{"compound": "amorphous InGaZnO4 (cooled at 270 K/ps)", "system": "In atom (neighbours O at 2.09, 2.11, 2.11, 2.14 and 2.21 Å; nearest metal Ga at 3.12 Å; 4.6 Å from the defect) at an O vacancy holding one H (charge 0; as H on metal; the missing O was bonded to 2 In and 1 Ga; nearest metals Ga at 1.9 Å, In at 2.3 Å, Zn at 2.7 Å, In at 2.7 Å and In at 3.6 Å)", "method": "LAK on r2SCAN geometries", "remark": "a learned potential made the glass; it may ionize in a larger cell; this form is never the stable one in HSE06", "s-projected atomic spin population (PAW sphere) [electrons]": 0.004, "p contribution to the atom's net spin in its projector augmented-wave (PAW) sphere [electrons]": 0.001, "d-projected spin population within the atomic PAW sphere [electrons]": 0.000}